Calculated properties

underdense amorphous InGaZnO$_4$ of density 4.75 g/cm³, O atom (bonded to 1 In, 1 Ga and 1 Zn at 1.78 to 2.06 Å), non-defective cell, melt-quench realization 1 by r²SCAN (remark: such values missed their lab check; a learned potential made the glass) -> ¹⁷O quadrupole coupling constant (C_Q) 4.61 MHz, quadrupolar asymmetry 0.68
a-InGaZnO (In:Ga:Zn = 10:1:1), O atom (bonded to 3 In at 2.06 to 2.18 Å) (the higher in coupling of 2 such), non-defective cell, melt-quench realization 1 by LAK on r²SCAN geometries (remark: such values missed their lab check; a learned potential made the glass) -> ¹⁷O quadrupole coupling constant (C_Q) 5.43 MHz